crystal  system  method  remark  result
gaseous SbClBr2  name: dibromochloroantimony  binary-encounter-Bethe (BEB) theory on G0W0 levels//ωB97X-D3(BJ)  not checked against measurements  incident electron energy at maximum ionization cross section 60 eV
adsorbed Ti monomer on Ni(111) stretched biaxially by 1.5%  -  r²SCAN+rVV10  not checked against measurements  adatom migration barrier for hopping in the most favourable direction 0.134 eV
fivefold-coordinated site on GaF$_{3}$(01$\bar{1}$2)  ligand transfer F* + NbCl5 → Cl* + NbFCl4, which hands Cl to a top Ga atom (originally bonded to 5 F), 2.01 nm² cell  RPBE//r²SCAN+rVV10  not checked against measurements  energy of the lowest-energy bound state located relative to the separated reactants -0.63 eV
the aqueous cleavage of the Si-Si bond of SiF3-SiH(SiH3)2 (a cluster model of silicon) by OH⁻  3 further explicit waters, etchant at 1 mol/L, associative path  ωB97M-V/C-PCM//B3LYP-D4  this method missed its lab check; the change with temperature is unreliable  log10 of the pseudo-first-order Eyring rate constant per bond in s⁻¹ at 80 °C and 1 mol/L etchant 4.6